Calculated properties

- Na$_{2}$CuCdF$_{7}$ [Imma]: DFT-r2SCAN density ρ 4.11 g/cm3, energy above the lowest-energy combination of other phases 17 meV/atom, cohesive energy (E$_{coh}$) 3.61 eV/atom
- Fe3ZnN [R-3m]: DFT-r2SCAN density ρ 7.38 g/cm3, energy above the lowest-energy combination of other phases 14 meV/atom, cohesive energy (E$_{coh}$) 4.11 eV/atom, electronic DOS g(E$_{F}$) 0.59 per eV per atom
- LaNi3B2 [P6/mmm]: DFT-PBE density ρ 7.80 g/cm3, energy above the lowest-energy combination of other phases 147 meV/atom, cohesive energy (E$_{coh}$) 5.48 eV/atom, electronic DOS g(E$_{F}$) 0.90 per eV per atom
- Cs$_{2}$SrMgF$_{6}$ [Fm$\bar{3}$m]: DFT-PBE density ρ 4.47 g/cm3, energy above the lowest-energy combination of other phases 5 meV/atom, cohesive energy (E$_{coh}$) 4.47 eV/atom